Computed values

Q: What does PBEsol give for atomic S_ads on the (111) face of Ni (nickel) (Fm3̄m, No. 225) (unreconstructed, with the B step (close-packed, with a triangular microfacet), on the vicinal (332) surface with terraces 11.3 Å wide, one S per 7.3 Å of step, with S in the terrace's middle, in an hcp hollow, bonded to 3 Ni of the terrace)?
A: The local magnetic moment on S is 0.0 μ_B.